bare Ru(0001) versus amorphous Si3N4 with surface densities of 4.3 nm⁻² NH2 and 4.3 nm⁻² NH, initial uptake of (diisopropylamino)silane after the inhibitor (dimethylamino)trimethylsilane (100 Pa; a layer with a one-molecule gap in each cell wherever it stays), p_precursor = 10 Pa
functional: transition-state theory on rev-vdW-DF2//r2SCAN+rVV10 (no better than guessing on published processes)
remark: this method missed its lab check on sticking probabilities; first steps on ideal surfaces, not a film's selectivity; one patch of a glass that a learned potential made; the slab has a lower form; this approach missed its lab check on selectivity; uptake on Ru(0001) may be too high; uptake on Si3N4 may be too low
base-10 logarithm of the uptake rate on Ru(0001) relative to Si3N4 at 150 °C: 13.3
base-10 logarithm of the uptake rate on Ru(0001) relative to Si3N4 at 250 °C: 12.0
base-10 logarithm of the uptake rate on Ru(0001) relative to Si3N4 at 350 °C: 11.1